First-principles data

triclinic K2SiO2S (space group P-1, #2) by r2SCAN shifted to the HSE06 gap → n∞ 1.69, optical permittivity ε_opt 2.84, refractive index at a wavelength of 589 nm 1.71, long-wavelength birefringence 0.105, birefringence (λ = 589 nm) 0.115, constringence 37
hexagonal Ni12Pd2Ge7 (space group P-6, #174) by r2SCAN meta-GGA → Ni–Ge nearest-neighbor distance 2.28 Å, Pd–Ge nearest-neighbor distance 2.72 Å
hexagonal Sc3RhPdPtGa3 (space group P-6, #174) by r2SCAN meta-GGA → mean Bader atomic volume of scandium 10.7 Å3, mean Bader atomic volume of rhodium 20.7 Å3, mean Bader atomic volume of palladium 23.3 Å3, mean Bader atomic volume of platinum 25.4 Å3, mean Bader atomic volume of gallium 17.0 Å3
monoclinic CoBi3 (space group P2_1/c, #14) by r2SCAN+rVV10 → bulk modulus B0 31 GPa